Compound	Symmetry	System	Functional	Remark	Result	measured
Hf1 P2 Zn1	R3m	1 GPa	PET-MAD-S 1.6 (machine-learned potential)	-	volume 22.2 Å³ per atom	-
Hf1 Sn1 Te4	Imma	-	LAK	-	density of states within about 0.4 eV of the Fermi level 0.370 states/eV per atom	-
titanium	Fm-3m	-	RPBE	-	bulk modulus 104 GPa	Ti (P63/mmc): bulk modulus 105.1 GPa (isothermal)
SrGa3	Pm-3m	-	PBE+D3(BJ)	doubtful	density of states within about 0.2 eV of the Fermi level 0.507 states/eV per atom; mean Fermi velocity 7.832 10⁵ m/s	-
Li6 Mo1 O8 Si1	Pm	-	WC	-	calculated band gap 2.60 eV	-
Ag1 Li2 Sn1	F-43m	-	DFT-PBE	-	density of states within about 0.2 eV of the Fermi level 0.271 states/eV per atom; mean Fermi velocity 9.965 10⁵ m/s; Drude plasma energy (mean over directions) 6.419 eV; resistivity times mean free path, ρλ (mean over directions) 12.29 10⁻¹⁶ Ω m²	-
Ge1 Si1 Sn2	P-4m2	+1% (001) biaxial strain, out-of-plane dimension fixed	PBE+D3	-	calculated band gap 0.00 eV	-
rutile SnO2	P42/mnm	-	hybrid DFT (HSE06)	-	calculated smallest direct gap 2.750 eV	band gap 3.5 eV (n-type electrode)
Ag1 F6 K1 V1	F-43m	-	PBE+U	-	volume 17.9 Å³ per atom	-
B4 Co2 Fe1 Ni1	Pm	-	PET-OMat-S (machine-learned potential)	-	bulk modulus 282 GPa	-
C5 Si4 Sn1	P3m1	under uniaxial strain of +2% in the [0001] direction	DFT-PBEsol	-	volume 11.6 Å³ per atom	-
Al1 In1 Sb2	P-4m2	-	MACE-MPA-0+D3(BJ) (machine-learned potential)	-	shear modulus (Hill average) 20.35 GPa; Young's modulus (Hill average) 53.96 GPa; elastic constant C11 85.51 GPa; elastic constant C12 25.85 GPa; elastic constant C13 43.72 GPa; elastic constant C33 66.96 GPa	-
Al1 As1 In1 P1	P3m1	under uniaxial strain of +4.5% in the [11-20] direction	GW (G0W0@PBE)	-	calculated band gap 0.87 eV	-
Ba1 O6 Pb1 Ti2	Pmm2	under uniaxial strain of +2% in the [001] direction	DFT (r2SCAN)	-	calculated band gap 2.43 eV	-
Mg3Zn5O8	Pm	Pm order with 42% unlike pairs	optB88-vdW	-	formation energy -2.21 eV per atom	-
MgZn2O3	Cm	-	DFT-PBE	-	formation energy -1.85 eV per atom	-
Ca1 O9 Pb2 Zr3	Amm2	under uniaxial strain of +1% in the [010] direction	DFT-PBEsol	-	energy relative to the unstrained cell 0.782 meV/atom; uniaxial stress, positive in tension 1.802 GPa	-
Mo1 Si2 V1	Pmmm	-	DFT-PBE	-	volume 13.7 Å³ per atom	-
tetragonal yttrium(III) phosphate	-	[100], [001] shear strain component = +2.25%	SCAN	-	calculated smallest direct gap 6.771 eV	unstrained YPO4 (I41/amd): band gap 8.1 eV
Lu1 O7 Si2 Y1	C2	-	DFT-PBEsol	-	hole mass (harmonic mean over directions) 2.529 m_e	-
C4 Ta1 Zr3	Pm-3m	-	DFT (r2SCAN)	-	formation energy -1.00 eV per atom	-
Co2 Ir1 Pt1 Si4	Pm	-	DFT-PBE	-	density of states within about 0.2 eV of the Fermi level 0.260 states/eV per atom	-
Ge1 O4 Ti1	P63	with the lattice vectors of GeSiO4	hybrid DFT (HSE06)	-	calculated band gap 6.27 eV	-
Al3 As2 P1	P3m1	-	DFT-PBE	-	lowest optical phonon at the zone centre (negative if imaginary) 68.43 cm⁻¹; mean electronic relative permittivity 9.027; long-wavelength refractive index (mean over directions) 3.005; birefringence (extraordinary less ordinary index) -0.002	-
C1 Ge3 Si3 Sn1	Cm	+0.75% (010) biaxial strain	DFT-PBEsol	-	density of states within about 0.2 eV of the Fermi level 0.187 states/eV per atom; energy relative to the unstrained cell 1.009 meV/atom; mean in-plane stress, positive in tension 1.151 GPa	-
O8 Ti3 Zr1	C222	under uniaxial strain of +1% in the [001] direction	DFT-PBE	-	volume 12.4 Å³ per atom	-
wurtzite zinc monoselenide	P63mc	-	mBJ	-	calculated band gap 2.70 eV	band gap 2.8 eV (wurtzite, 300 K, direct)
WZ indium monoarsenide	-	-	GFN1-xTB (tight binding)	-	lowest optical phonon at the zone centre (negative if imaginary) 15.20 cm⁻¹	-
In2GaAlS6	R3	-	DFT-PBEsol	-	formation energy -0.68 eV per atom	-
Sr2TiZrO6	P4/mmm	-	DFT-PBE	-	calculated smallest direct gap 2.447 eV	-
Si	Pm-3m	-	SCC-DFTB (tight binding)	-	calculated band gap 0.00 eV	Si (diamond structure, Fd-3m): band gap 1.12 eV
As2 Bi1 Mg3 P1	P-6m2	-	hybrid DFT (HSE06)	-	calculated band gap 0.00 eV	-